Calculated properties

We ran r²SCAN on monoclinic Sc6PdP2S3 (#12) and found that its mean Bader basin volume (Sc) is 10.7 Å³, its mean Bader basin volume (Pd) is 27.8 Å³, its mean Bader basin volume (P) is 26.8 Å³ and its mean Bader basin volume (S) is 25.2 Å³. We ran r²SCAN on tetragonal ordered Mg0.8Zn0.2Cu (#123) and found that its permittivity at 633 nm (ε1) is -17 and its permittivity at 633 nm (ε2) is 20. When tetragonal Ca-Sn compound Ca2Sn3 (#127) is calculated with r²SCAN, the absorption of a small sphere in water (400 to 700 nm) is 14 μm²/μm³ and the absorption of a small sphere in water (700 to 1350 nm) is 7.3 μm²/μm³. We ran r²SCAN on orthorhombic Sc-Ni-Ir compound Sc6NiIr5 (#65) and found that its resistivity times mean free path along worst axis is 27.6 ×10⁻¹⁶ Ω m².